Computed values

Sr₅Pt₂Sn (space group I4/mcm) was studied in DFT-PBEsol, where its density of states within about 0.4 eV of the Fermi energy equals 0.558 states/eV per atom, its Hill-averaged shear modulus GH equals 17.55 GPa, its VRH Young's modulus equals 45.19 GPa, its C11 equals 56.54 GPa, its C12 equals 31.83 GPa and its C13 equals 24.63 GPa.
Au on the Ag site (Au_Ag) (next to 6 Ag and 6 Al) in NiAg₂Al₅ (space group R3m) (1 in 8) was studied in r²SCAN+SOC, where its density of states within about 0.4 eV of the Fermi energy equals 0.403 states/eV per atom.